Compound, Case, Functional, Remark, "Ta 4f7/2 BE (vs. E_F, one-point calibration to experiment) [eV]"
"bare, distorted (100) surface of cubic TaN", "surface Ta atom (bonded to H and 5 N; 0.7 Å below the adsorbate-free surface's top heavy atom; one of 2 alike) beside intact adsorbed SiH2(NHtBu)2, adsorption density 0.65 nm⁻²", r2SCAN ΔSCF on r2SCAN+rVV10 geometries, "its lab check passed, but had no case like this; the thin slab distorts; the surface is metastable, as it has a lower form; the slab is probably too thin, so it may be 0.4 eV off; its calibration, in a metal, may not carry over", 23.71